Computed values

Within LAK on r2SCAN geometries, sulfur-doped c-BN (F-43m) (S on 1.56% of N sites, 1.3×10²¹ S atoms per cm³) (periodic array of neutral dopants, at the undoped r2SCAN lattice, no spin-orbit coupling) (remark: the same calculation in HSE06 missed its lab check) is found to have a computed electron-induced band gap change in the pristine host (jellium model, equal carrier density) of -0.022 eV, an electron optical effective mass (undoped host, same electron concentration, jellium background) of 0.425 mₑ and an intraband plasma frequency of the pure host at equal electron doping with a homogeneous neutralizing background of 2.08 eV.

Within TASK on r2SCAN geometries, GaAlAs2 (P-4m2) with Se on 1.56% of the As sites (3.4×10²⁰ cm⁻³) (ordered alloy, periodic array of neutral dopants, at the undoped r2SCAN lattice, no spin-orbit coupling) (remark: the same calculation in HSE06 missed its lab check) is found to have a computed electron-induced band gap change in the pristine host (jellium model, equal carrier density) of -0.008 eV.

fluorine-doped c-SrTiO3 (Pm-3m) (F on 2.08% of O sites, 1.0×10²¹ F atoms per cm³) (periodic array of neutral dopants, at the undoped r2SCAN lattice, no spin-orbit coupling) was studied in LAK on r2SCAN geometries (remark: the same calculation in HSE06 missed its lab check; forms that distort the whole host were lower), where its computed electron-induced band gap change in the pristine host (jellium model, equal carrier density) equals 0.090 eV, its electron optical effective mass (undoped host, same electron concentration, jellium background) equals 0.772 mₑ and its intraband plasma frequency of the pure host at equal electron doping with a homogeneous neutralizing background equals 1.37 eV.

Within DFT-r2SCAN, rhombohedral InGaZnO4 (R3m) with Ti substituting for 25% of the Zn (3.1×10²¹ dopants per cm³) (crystal with Ga and Zn in separate layers, periodic array of neutral dopants, at the undoped r2SCAN lattice, site symmetry m, no spin-orbit coupling) (remark: the same calculation in HSE06 missed its lab check; another form is close in energy, and other methods may prefer it) is found to have a computed electron-induced band gap change in the pristine host (jellium model, equal carrier density) of -0.003 eV, an optical band gap widening (undoped host, same electron concentration, jellium background) of 1.999 eV, an electron optical effective mass (undoped host, same electron concentration, jellium background) of 0.656 mₑ and an intraband plasma frequency of the pure host at equal electron doping with a homogeneous neutralizing background of 2.54 eV.

GaAs (F-43m) with Sn replacing 3.12% of the As atoms (6.9×10²⁰ cm⁻³) (periodic array of neutral dopants, at the undoped r2SCAN lattice, no spin-orbit coupling) was studied in LAK on r2SCAN geometries (remark: the same calculation in HSE06 missed its lab check), where its computed band-gap change ΔE_g for jellium hole doping of the pure host to the same carrier concentration equals 0.000 eV, its increase in the absorption threshold energy on adding the same number of holes to the undoped host in jellium equals 0.414 eV, its m*_h,opt of the undoped host at matched carrier density with jellium compensation equals 0.427 mₑ and its unscreened plasmon energy of the undoped host at matched hole density in a homogeneous neutralizing background equals 1.49 eV.

Within DFT-r2SCAN, BAs:Be (F-43m, [Be] = 1.1×10²¹ cm⁻³, 3.12% of the B sublattice) (periodic array of neutral dopants, at the undoped r2SCAN lattice, no spin-orbit coupling) (remark: the same calculation in HSE06 missed its lab check) is found to have a computed band-gap change ΔE_g for jellium hole doping of the pure host to the same carrier concentration of 0.019 eV, a m*_h,opt of the undoped host at matched carrier density with jellium compensation of 0.348 mₑ and an unscreened plasmon energy of the undoped host at matched hole density in a homogeneous neutralizing background of 2.13 eV.

BAs (F-43m) with Ge on 3.12% of the As sites (1.1×10²¹ cm⁻³) (periodic array of neutral dopants, at the undoped r2SCAN lattice, no spin-orbit coupling) was studied in DFT-r2SCAN (remark: the same calculation in HSE06 missed its lab check), where its computed band-gap change ΔE_g for jellium hole doping of the pure host to the same carrier concentration equals 0.019 eV, its m*_h,opt of the undoped host at matched carrier density with jellium compensation equals 0.348 mₑ and its unscreened plasmon energy of the undoped host at matched hole density in a homogeneous neutralizing background equals 2.13 eV.

AlAs (F-43m) with Mg replacing 3.12% of the Al atoms (6.8×10²⁰ cm⁻³) (periodic array of neutral dopants, at the undoped r2SCAN lattice, no spin-orbit coupling) was studied in TASK on r2SCAN geometries (remark: the same calculation in HSE06 missed its lab check), where its computed band-gap change ΔE_g for jellium hole doping of the pure host to the same carrier concentration equals 0.028 eV, its m*_h,opt of the undoped host at matched carrier density with jellium compensation equals 0.557 mₑ and its unscreened plasmon energy of the undoped host at matched hole density in a homogeneous neutralizing background equals 1.30 eV.

GaSb:Mg (F-43m, [Mg] = 1.1×10²¹ cm⁻³, 6.25% of the Ga sublattice) (periodic array of neutral dopants, at the undoped r2SCAN+rVV10 lattice, no spin-orbit coupling) was studied in HSE06 on r2SCAN geometries (remark: this method missed its lab check), where its computed band-gap change ΔE_g for jellium hole doping of the pure host to the same carrier concentration equals -0.028 eV, its increase in the absorption threshold energy on adding the same number of holes to the undoped host in jellium equals 0.669 eV, its m*_h,opt of the undoped host at matched carrier density with jellium compensation equals 0.349 mₑ and its unscreened plasmon energy of the undoped host at matched hole density in a homogeneous neutralizing background equals 2.08 eV.

ZnO (space group P63mc) with 1.39% Sc occupancy of the Zn sites (5.9×10²⁰ Sc atoms per cm³) (periodic array of neutral dopants, at the undoped r2SCAN lattice, no spin-orbit coupling) was studied in DFT-r2SCAN (remark: the same calculation in HSE06 missed its lab check), where its computed electron-induced band gap change in the pristine host (jellium model, equal carrier density) equals -0.012 eV, its optical band gap widening (undoped host, same electron concentration, jellium background) equals 0.947 eV, its electron optical effective mass (undoped host, same electron concentration, jellium background) equals 0.395 mₑ and its intraband plasma frequency of the pure host at equal electron doping with a homogeneous neutralizing background equals 1.43 eV.

Within LAK on r2SCAN geometries, AlP (F-43m) with Mg replacing 3.12% of the Al atoms (7.6×10²⁰ cm⁻³) (periodic array of neutral dopants, at the undoped r2SCAN lattice, no spin-orbit coupling) (remark: the same calculation in HSE06 missed its lab check) is found to have a computed band-gap change ΔE_g for jellium hole doping of the pure host to the same carrier concentration of 0.025 eV, a m*_h,opt of the undoped host at matched carrier density with jellium compensation of 0.674 mₑ and an unscreened plasmon energy of the undoped host at matched hole density in a homogeneous neutralizing background of 1.25 eV.

Within DFT-r2SCAN, GaAs (F-43m) with Hg replacing 1.56% of the Ga atoms (3.4×10²⁰ cm⁻³) (periodic array of neutral dopants, at the undoped r2SCAN lattice, no spin-orbit coupling) (remark: the same calculation in HSE06 missed its lab check) is found to have a computed band-gap change ΔE_g for jellium hole doping of the pure host to the same carrier concentration of 0.003 eV, an increase in the absorption threshold energy on adding the same number of holes to the undoped host in jellium of 0.287 eV, a m*_h,opt of the undoped host at matched carrier density with jellium compensation of 0.397 mₑ and an unscreened plasmon energy of the undoped host at matched hole density in a homogeneous neutralizing background of 1.09 eV.

beryllium-doped c-BN (F-43m) (Be on 3.12% of B sites, 2.7×10²¹ Be atoms per cm³) (periodic array of neutral dopants, at the undoped r2SCAN lattice, no spin-orbit coupling) was studied in LAK on r2SCAN geometries (remark: the same calculation in HSE06 missed its lab check), where its computed band-gap change ΔE_g for jellium hole doping of the pure host to the same carrier concentration equals 0.054 eV, its m*_h,opt of the undoped host at matched carrier density with jellium compensation equals 0.721 mₑ and its unscreened plasmon energy of the undoped host at matched hole density in a homogeneous neutralizing background equals 2.25 eV.

Within TASK on r2SCAN+rVV10 geometries, 2H-MoS2 (P63/mmc) substitutionally doped with nitrogen to 7.7×10²⁰ cm⁻³ (2.08% of the sulfur sites) (bulk layered crystal, periodic array of neutral dopants, at the undoped r2SCAN+rVV10 lattice, no spin-orbit coupling) (remark: the same calculation in HSE06 missed its lab check; the band edge that is followed isn't the host's outermost in this method) is found to have a computed band-gap change ΔE_g for jellium hole doping of the pure host to the same carrier concentration of 0.007 eV.

GaAlAs2 (P-4m2) with a substitutional Si concentration of 6.8×10²⁰/cm³ (3.12% of As lattice sites) (ordered alloy, periodic array of neutral dopants, at the undoped r2SCAN lattice, no spin-orbit coupling) was studied in DFT-r2SCAN (remark: the same calculation in HSE06 missed its lab check), where its computed band-gap change ΔE_g for jellium hole doping of the pure host to the same carrier concentration equals 0.013 eV, its increase in the absorption threshold energy on adding the same number of holes to the undoped host in jellium equals 0.275 eV, its m*_h,opt of the undoped host at matched carrier density with jellium compensation equals 0.486 mₑ and its unscreened plasmon energy of the undoped host at matched hole density in a homogeneous neutralizing background equals 1.39 eV.

Within r2SCAN on r2SCAN+rVV10 geometries, γ-InSe (R3m) with 2 at.% of the In sublattice occupied by Si (3.4×10^20 cm^-3) (bulk layered crystal, periodic array of neutral dopants, site beside 3 Se and 1 In (in its layer's lower half, along z), at the undoped r2SCAN+rVV10 lattice, site symmetry 3m, no spin-orbit coupling) (remark: the same calculation in HSE06 missed its lab check; another form is close in energy, and other methods may prefer it) is found to have a computed electron-induced band gap change in the pristine host (jellium model, equal carrier density) of -0.003 eV.

Within HSE06 on r2SCAN geometries, AlP:Si (F-43m, [Si] = 1.5×10²¹ cm⁻³, 6.25% of the Al sublattice) (periodic array of neutral dopants, at the undoped r2SCAN lattice, no spin-orbit coupling) (remark: this method missed its lab check) is found to have a computed electron-induced band gap change in the pristine host (jellium model, equal carrier density) of -0.074 eV, an electron optical effective mass (undoped host, same electron concentration, jellium background) of 0.433 mₑ and an intraband plasma frequency of the pure host at equal electron doping with a homogeneous neutralizing background of 2.20 eV.

2H-MoS2 (P63/mmc) substitutionally doped with tantalum to 5.8×10²⁰ cm⁻³ (3.12% of the molybdenum sites) (bulk layered crystal, periodic array of neutral dopants, at the undoped r2SCAN+rVV10 lattice, no spin-orbit coupling) was studied in HSE06 on r2SCAN+rVV10 geometries (remark: this method missed its lab check), where its computed band-gap change ΔE_g for jellium hole doping of the pure host to the same carrier concentration equals -0.048 eV, its m*_h,opt of the undoped host at matched carrier density with jellium compensation equals 0.764 mₑ and its unscreened plasmon energy of the undoped host at matched hole density in a homogeneous neutralizing background equals 1.02 eV.

Within LAK on r2SCAN geometries, GaAlAs2 (P-4m2) with a substitutional Si concentration of 3.4×10²⁰/cm³ (3.12% of Ga lattice sites) (ordered alloy, periodic array of neutral dopants, at the undoped r2SCAN lattice, no spin-orbit coupling) (remark: the same calculation in HSE06 missed its lab check) is found to have a computed electron-induced band gap change in the pristine host (jellium model, equal carrier density) of -0.002 eV.

cubic ZnS (F-43m) with Cl on 3.12% of the S sites (8.0×10²⁰ cm⁻³) (periodic array of neutral dopants, at the undoped r2SCAN lattice, no spin-orbit coupling) was studied in DFT-r2SCAN (remark: the same calculation in HSE06 missed its lab check), where its computed electron-induced band gap change in the pristine host (jellium model, equal carrier density) equals -0.018 eV.